Calculated properties

clean Ru(0001), band of the antisymmetric deformation of CH3 bonded to O (2 modes per cell) at the reacting site before the step OMe* → H2C=O* + H* (earlier: OMe is adsorbed alone), 1.0 nm² supercell | rev-vdW-DF2 (remark: not checked against measurements) | integrated IR absorption intensity per cell, polarised along the surface normal: 0.0 km/mol
antipolar o-Hf0.5Zr0.5O2 (Pbca) with 6.25% Mg cation substitution compensated by 3.12% vacancies on the O sublattice, Hf15Zr15Mg2O62 SQS supercell, one configuration, matched to the polar phase's (111) plane at +2% biaxial strain, own lowest-energy orientation | r2SCAN+rVV10 | effective coordination number of Mg: 5.0 | mean bond length of magnesium atoms: 2.096 angstrom | effective coordination number of Hf: 6.6 | mean bond length of hafnium atoms: 2.135 angstrom | effective coordination number of Zr: 6.6 | mean bond length of zirconium atoms: 2.154 angstrom
gaseous MoCp(CO), name: carbonyl(cyclopentadienyl)molybdenum | r2SCAN-D4//ωB97X-D3(BJ) (remark: a ground state's spin is unsure) | AEA: 0.90 eV
a Si dangling bond (backed by two Si and one O) with added OH near the interface of SiO2 on Si(001), 1.3 Å into the Si from interface 1 | DFT (r2SCAN) (remark: one site in one model; the site was built around H, so may be tight; a lower structure may be missing; its depth differs with its charge; not checked against measurements) | passivation reaction energy (negative = exothermic) with O2 and H2 molecules as reservoirs, E_F at mid-gap of Si: -4.80 eV | E(products) − E(reactants) for passivation by H2O yielding 1/2 H2, with ε_F at silicon midgap: -2.31 eV